Computed values

zinc-blende CdTe in F-43m, Cl on Te's site next to interstitial H, charge 0, atom: Cd with 1 H at 1.87 Å, 3 Te at 2.84 to 2.97 Å and 1 Cl at 3.50 Å, 1.9 Å from the defect / r2SCAN ΔSCF (remark: such values missed their lab check, which had only other elements) / Cd 3d core-level shift relative to the perfect crystal: -0.04 eV / initial-state component of the cadmium 3d XPS chemical shift, referenced to the defect-free host: -0.07 eV / screening contribution to the Cd 3d binding-energy shift with respect to the pristine crystal: 0.03 eV